r2SCAN+U predicts that natisite-type lithium vanadyl silicate has a mean Bader basin volume (Li) of 3.1 Å³, a mean Bader basin volume (V) of 7.5 Å³, a mean Bader basin volume (Si) of 2.8 Å³ and a mean Bader basin volume (O) of 14.6 Å³. DFT-r2SCAN predicts that CaPaV₂O₈ in I4̄m2, No. 119 has a mean Bader basin volume (Ca) of 11.2 Å³, a mean Bader basin volume (Pa) of 15.3 Å³, a mean Bader basin volume (V) of 7.8 Å³ and a mean Bader basin volume (O) of 15.0 Å³.